{"compound": "elementary step *Al(N(CH₃)₂) → *Al + *N(CH₃)₂ on the Al termination of Al₃Ti(110)", "method": "harmonic transition-state theory on optB88-vdW//rev-vdW-DF2", "remark": "the same calculation in rev-vdW-DF2 missed its lab check on barriers", "log10 of the forward rate constant in s⁻¹ (200 °C)": 7.1, "log10 of the forward rate constant in s⁻¹ (300 °C)": 8.2, "log10 of the forward rate constant in s⁻¹ (400 °C)": 9.0, "log10 of the backward rate constant in s⁻¹ (300 °C, per site at unit coverages)": 6.5}
{"compound": "scission of surface-bound CCHCHC(C)C into surface-bound CCHCHCC and a carbon adatom on Ir(211)", "method": "harmonic transition-state theory on optB88-vdW//rev-vdW-DF2", "remark": "the same calculation in rev-vdW-DF2 missed its lab check on barriers", "log10 of the forward rate constant in s⁻¹ (200 °C)": -2.2, "log10 of the forward rate constant in s⁻¹ (300 °C)": 0.6, "log10 of the forward rate constant in s⁻¹ (400 °C)": 2.6, "log10 of the backward rate constant in s⁻¹ (300 °C, per site at unit coverages)": 0.8}
{"compound": "reaction CHCHCO* + O* → CCHCO* + OH* on the Ru(0001) surface", "method": "harmonic transition-state theory on rev-vdW-DF2", "remark": "this method missed its lab check on barriers", "log10 of the forward rate constant in s⁻¹ (200 °C, per site at unit coverages)": -1.9, "log10 of the forward rate constant in s⁻¹ (300 °C, per site at unit coverages)": 0.8, "log10 of the forward rate constant in s⁻¹ (400 °C, per site at unit coverages)": 2.7, "log10 of the backward rate constant in s⁻¹ (300 °C, per site at unit coverages)": 5.0}
{"compound": "H₂_ads + F_ads -> HF_ads + H_ads on TaSi₂(101̄2) (Si-terminated)", "method": "harmonic transition-state theory on optB88-vdW//rev-vdW-DF2", "remark": "the same calculation in rev-vdW-DF2 missed its lab check on barriers; DFT didn't follow the whole path", "log10 of the forward rate constant in s⁻¹ (200 °C, per site at unit coverages)": -3.1, "log10 of the forward rate constant in s⁻¹ (300 °C, per site at unit coverages)": -1.1, "log10 of the forward rate constant in s⁻¹ (400 °C, per site at unit coverages)": 0.4, "log10 of the backward rate constant in s⁻¹ (300 °C, per site at unit coverages)": 8.3}
{"compound": "CH₃NCH(ads) → CH₃N(ads) + CH(ads) on Mo(110)", "method": "harmonic transition-state theory on r²SCAN+rVV10//rev-vdW-DF2", "remark": "the same calculation in rev-vdW-DF2 missed its lab check on barriers", "log10 of the forward rate constant in s⁻¹ (200 °C)": 4.6, "log10 of the forward rate constant in s⁻¹ (300 °C)": 6.1, "log10 of the forward rate constant in s⁻¹ (400 °C)": 7.2, "log10 of the backward rate constant in s⁻¹ (300 °C, per site at unit coverages)": -4.7}
{"compound": "SiClCH₂CHCH₂* → CH₂CHCH₂* + SiCl* on Si-terminated NiSi₂(111)", "method": "harmonic transition-state theory on rev-vdW-DF2", "remark": "this method missed its lab check on barriers", "log10 of the forward rate constant in s⁻¹ (200 °C)": 6.8, "log10 of the forward rate constant in s⁻¹ (300 °C)": 8.1, "log10 of the forward rate constant in s⁻¹ (400 °C)": 9.1, "log10 of the backward rate constant in s⁻¹ (300 °C, per site at unit coverages)": 11.6}
{"compound": "I2(a) → 2 I(a) on IrSi(011) (Si termination, b < a < c)", "method": "harmonic transition-state theory on optB88-vdW//rev-vdW-DF2", "remark": "the same calculation in rev-vdW-DF2 missed its lab check on barriers; the saddle is mainly another motion than the bond's breaking", "log10 of the forward rate constant in s⁻¹ (200 °C)": 12.2, "log10 of the forward rate constant in s⁻¹ (300 °C)": 12.2, "log10 of the forward rate constant in s⁻¹ (400 °C)": 12.2, "log10 of the backward rate constant in s⁻¹ (300 °C, per site at unit coverages)": -3.7, "log10 of the reaction probability per collision from the gas (300 °C)": 0.0}
{"compound": "reaction CH₂CHCCH₂* + O* → CH₂CCHCH* + OH* on the Rh(111) surface", "method": "harmonic transition-state theory on RPBE//rev-vdW-DF2", "log10 of the forward rate constant in s⁻¹ (200 °C, per site at unit coverages)": -2.3, "log10 of the forward rate constant in s⁻¹ (300 °C, per site at unit coverages)": 0.4, "log10 of the forward rate constant in s⁻¹ (400 °C, per site at unit coverages)": 2.4, "log10 of the backward rate constant in s⁻¹ (300 °C, per site at unit coverages)": 2.7}
{"compound": "reaction TiF4* + Al* → TiF3* + AlF* on Al-terminated γ-TiAl(110)", "method": "harmonic transition-state theory on RPBE//rev-vdW-DF2", "remark": "the saddle is only one stage's, and another may be higher; DFT didn't follow the whole path", "log10 of the forward rate constant in s⁻¹ (200 °C, per site at unit coverages)": 7.6, "log10 of the forward rate constant in s⁻¹ (300 °C, per site at unit coverages)": 8.5, "log10 of the forward rate constant in s⁻¹ (400 °C, per site at unit coverages)": 9.2}
{"compound": "the reaction HfCl4* + Si* → HfCl3* + SiCl* on Si-terminated HfSi(210) (axes b < c < a)", "method": "harmonic transition-state theory on r²SCAN+rVV10//rev-vdW-DF2", "remark": "the same calculation in rev-vdW-DF2 missed its lab check on barriers; the barrier may be too low, as DFT didn't follow the whole path", "log10 of the forward rate constant in s⁻¹ (200 °C, per site at unit coverages)": -4.8, "log10 of the forward rate constant in s⁻¹ (300 °C, per site at unit coverages)": -1.8, "log10 of the forward rate constant in s⁻¹ (400 °C, per site at unit coverages)": 0.3, "log10 of the backward rate constant in s⁻¹ (300 °C, per site at unit coverages)": 3.4}
{"compound": "decomposition of adsorbed CCCHCC to adsorbed CHCC and adsorbed C2 on Al-terminated θ-CuAl₂(001)", "method": "harmonic transition-state theory on optB88-vdW//rev-vdW-DF2", "remark": "the same calculation in rev-vdW-DF2 missed its lab check on barriers", "log10 of the forward rate constant in s⁻¹ (200 °C)": 5.5, "log10 of the forward rate constant in s⁻¹ (300 °C)": 6.6, "log10 of the forward rate constant in s⁻¹ (400 °C)": 7.4}
{"compound": "reaction Si2Cl6* → SiCl2SiCl3* + Cl* on Si-terminated CoSi2(111) precovered with 2.0 Co(Cp) per nm²", "system": "1.49 nm² surface supercell", "method": "harmonic transition-state theory on RPBE//rev-vdW-DF2", "remark": "the barrier may be too low, as DFT didn't follow the whole path; the reactant is unbound in this method, so this means little", "log10 of the forward rate constant in s⁻¹ (200 °C)": 3.2, "log10 of the forward rate constant in s⁻¹ (300 °C)": 5.0, "log10 of the forward rate constant in s⁻¹ (400 °C)": 6.2}
{"compound": "reaction AlH2(Cp)* → AlH2* + (Cp)* on Al/Ir-terminated IrAl(110)", "method": "harmonic transition-state theory on RPBE//rev-vdW-DF2", "remark": "a bond is so stretched that an adsorbate may be little more than its pieces; the barrier may be far too high, as the path may not begin at the reactant's lowest pose", "log10 of the forward rate constant in s⁻¹ (200 °C)": -5.0, "log10 of the forward rate constant in s⁻¹ (300 °C)": -1.9, "log10 of the forward rate constant in s⁻¹ (400 °C)": 0.2, "log10 of the backward rate constant in s⁻¹ (300 °C, per site at unit coverages)": -2.4}
{"compound": "RhH(PF₃)* → Rh(PF₃)* + H* on Al/Rh-terminated RhAl(110)", "method": "harmonic transition-state theory on optB88-vdW//rev-vdW-DF2", "remark": "the same calculation in rev-vdW-DF2 missed its lab check on barriers", "log10 of the forward rate constant in s⁻¹ (200 °C)": 10.4, "log10 of the forward rate constant in s⁻¹ (300 °C)": 10.9, "log10 of the forward rate constant in s⁻¹ (400 °C)": 11.2, "log10 of the backward rate constant in s⁻¹ (300 °C, per site at unit coverages)": 12.8}
{"compound": "the reaction RuHCl3* + H* → RuCl3* + H2* on Al-terminated RuAl(100)", "method": "harmonic transition-state theory on optB88-vdW//rev-vdW-DF2", "remark": "the same calculation in rev-vdW-DF2 missed its lab check on barriers; a stray imaginary mode, so a lower structure may lie near; a lower minimum lies just before the saddle; no saddle was found on the path", "log10 of the forward rate constant in s⁻¹ (200 °C, per site at unit coverages)": 4.9, "log10 of the forward rate constant in s⁻¹ (300 °C, per site at unit coverages)": 7.1, "log10 of the forward rate constant in s⁻¹ (400 °C, per site at unit coverages)": 8.8}
{"compound": "Ti(HBr)(NH)Br* dissociation into Ti(NH)Br* and HBr* on the N/Ti-terminated TiN(100) surface", "method": "harmonic transition-state theory on rev-vdW-DF2", "remark": "this method missed its lab check on barriers; freeing the products takes more than this barrier; a reactant or product has no intact minimum", "log10 of the forward rate constant in s⁻¹ (200 °C)": 11.0, "log10 of the forward rate constant in s⁻¹ (300 °C)": 11.3, "log10 of the forward rate constant in s⁻¹ (400 °C)": 11.5}